Calculated properties

1. Sr4Se2BrCl3 [Cm]: PBEsol heat of formation -2.30 eV atom⁻¹
2. SnMoS4 [Pm]: rVV10 bulk modulus 36 GPa
3. MoW2Ta [Immm], under an applied pressure of 16 GPa: r2SCAN+D3(BJ)-ATM+SOC near-Fermi-level density of states (DOS, window half-width ≈ 0.2 eV) 0.354 states/eV per atom, mean Fermi velocity ⟨vF⟩ 8.024 10⁵ m/s
4. IrRuMoO6 [P3m1], ε_biax = -0.5% in the (0001) plane: PBEsol+DMFT maximum dynamically screened moment of a d shell in the paramagnetic state 1.820 μB, max. instantaneous d moment 2.162 μB
5. Mo7Nb [Cmmm]: PBEsol V/N 15.6 Å³ per atom
6. Y2CBr2 [R-3m], under +1.2% shear between [11-20] and [0001]: rVV10 strain energy Es 0.115 meV atom⁻¹, shear stress τ 0.127 GPa
7. Au4PdSc [C2/m]: PET-OMAD-S (machine-learned potential) (remark: without LO-TO splitting) ω_max(Γ) 218 cm⁻¹
8. Al2S2ClBr [Cm]: TASK (remark: doubtful) average electron effective mass 0.56 m₀